Simulation summary

At the r²SCAN+rVV10 level, a neutral Sr interstitial in trigonal NaSrCuF6 (#149) (27-atom cell, from the pure elements) shows an E_f of -8.3 eV.
At the DFT (LDA) level, a neutral missing Y atom in orthorhombic Y2ScN3 (#36) (36-atom cell, from the pure elements) (remark: doubtful: it includes the strain energy of another functional's geometry) shows an E_f of 9.4 eV.
At the DFT-HSE06 level, a neutral missing Nb atom in tetragonal NiNbO4 (#109) (36-atom cell, from the pure elements) (remark: doubtful: it includes the strain energy of another functional's geometry) shows an E_f of 17.0 eV.
According to DFT-PBEsol, a neutral Fe vacancy in YFe4Ni8 (C2/m) (26-atom cell, from the pure elements) (remark: doubtful: it relaxed to a cell whose proportions differ from the given one's by over 8%) has an E_f of 1.4 eV.
According to r²SCAN+rVV10+SOC, a neutral Y interstitial in La3Y2Sn3 (P63/mcm) (32-atom cell, from the pure elements) (remark: doubtful: it includes the strain energy of another functional's geometry) has an E_f of 1.5 eV.
At the DFT-HSE06 level, a neutral missing Cl atom (3-fold site) in alpha-Y2NCl3 (24-atom cell, from the pure elements) (remark: doubtful: it includes the strain energy of another functional's geometry) shows an E_f of 4.4 eV.
At the DFT-r2SCAN level, neutral Si on the Au site in orthorhombic BaAu2SiSe4 (#23) (32-atom cell, from the pure elements) shows an E_f of 2.1 eV.
According to SevenNet-l3i5 (machine-learned potential), a neutral missing In atom (site 3 of 5) in triclinic In5SnSb3Te (#1) (30-atom cell, from the pure elements) has an E_f of 1.0 eV.
At the DFT-PBEsol level, a neutral missing Ni atom (site 2 of 3) in tetragonal Sr2Ni4SnSb3 (#115) (30-atom cell, from the pure elements) shows an E_f of 0.4 eV.
According to PET-OMat-S (machine-learned potential), a neutral missing Zr atom (next to 2 C and 4 N) in orthorhombic ZrNbCN (#25) (32-atom cell, from the pure elements) has an E_f of 4.0 eV.
According to DFT-PBEsol, a neutral missing Te atom (site 3 of 7) in rhombohedral Mg2CdHg4Te7 (#160) (42-atom cell, from the pure elements) (remark: doubtful: it relaxed to a cell whose proportions differ from the given one's by over 8%) has an E_f of 1.4 eV.
According to PET-OMat-S (machine-learned potential), a neutral missing Au atom in hexagonal SrAuSi (#194) (24-atom cell, from the pure elements) has an E_f of 2.2 eV.